Calculated properties

gas-phase dissociative ionization e⁻ + TiCp(NH2)3 → Ti(NH2)3⁺ + Cp + 2 e⁻ by r²SCAN-D4//ωB97X-D3(BJ) (remark: not checked against measurements) -> thermochemical threshold energy at 0 K 9.51 eV
the gas-phase dissociation BBrI2⁻ → BBrI⁻ + I by ωB97M-V//ωB97X-D3(BJ) (remark: not checked against measurements) -> dissociation energy at 0 K 2.63 eV